We ran the study of adsorption in HSE06 (starting from r²SCAN's structures) on a (01-12) slab of delafossite copper indium oxide [#166] and found that its HSE06 adsorption energy of OH is 0.64 eV.
We ran the study of adsorption in HSE06 (starting from r²SCAN's structures) on the (0001) surface of ilmenite-type NaNbO3 [R-3] and found that its HSE06 adsorption energy of OH is 2.45 eV.
When a (100) slab of Mg6Ni [#2] is calculated with the study of adsorption in HSE06 (starting from r²SCAN's structures), the HSE06 adsorption energy of OH is -1.84 eV, the HSE06-calculated chlorine adsorption energy ΔE_Cl is -2.15 eV and the HSE06-calculated ΔE_Cl* − ΔE_OH* is -0.311 eV.
When a (001) slab of magnesium dimolybdate [#14] is calculated with the study of adsorption in HSE06 (starting from r²SCAN's structures), the HSE06 adsorption energy of OH is 2.55 eV.